Computed values

Zr in place of one Si atom 4.9 Å below the Ni/Si-terminated NiSi(111) surface, axes b < a < c | RPBE on rescaled rev-vdW-DF2 geometries (remark: the same calculation in rev-vdW-DF2 missed its lab check on pure metals) | E_f(Zr_Si) with respect to solid Zr and Si: 0.58 eV
diamond cubic Si, Pt–Te complex (Pt_Si–Te_Si), charge +2, atom: Si with 3 Si at 2.33 to 2.35 Å and 1 Te at 2.59 Å, 2.6 Å from the defect | HSE06 ΔSCF on r²SCAN geometries (remark: such values missed their lab check; one k-point can split like atoms by about 0.3 eV; the frozen core may make Si's shifts 10 to 20% too large) | Si 2p core-electron binding energy shift (ΔCEBE) relative to the pristine lattice: 1.18 eV
transition state of the gas-phase reaction MoO2(acac)2 + SiH3NHSiH3 → MoO(N(SiH3)2)(acac)2(OH), singlet path; second reactant: a molecular model of an imide bridge; surface modeled: silicon nitride; acac: acetylacetonate | ωB97X-D3(BJ) | magnitude of the imaginary wavenumber: 1444 cm-1 | Hirshfeld partial charge summed over the first reactant's atoms: 0.15 e
amorphous In-Zn oxide (In:Zn = 5:1), O atom (bonded to 4 In; 2.39 Å from the defect) at an O vacancy with one H 2.3 Å away (charge -1; as H on metal; the missing O was bonded to 1 In and 2 Zn; the metals nearest to the vacant site are Zn at 1.5 Å, Zn at 1.6 Å, In at 1.8 Å, In at 3.0 Å and In at 3.7 Å) | DFT (r2SCAN) (remark: not checked against measurements; a learned potential made the glass; it may ionize in a larger cell; metals trap two of the electrons, and in HSE06 such forms are almost never as stable as charge +1; without the cell's charged background, about 0.2 eV higher per unit of positive charge; with the core hole its sign may differ) | O 1s binding energy shift without final-state effects, relative to the O average in the defect-free film: -0.48 eV | O 1s BE shift (initial state only, same atom, defective minus pristine): -0.30 eV